DFT results

According to G0W0 with the Bethe-Salpeter equation (from r2SCAN), BeO7Si2Sr2 in P-421m, no. 113 (remark: estimated for the indirect exciton, with the direct one at 7.58 eV) has a calculated Eg^opt (G0W0+BSE) of 7.36 eV.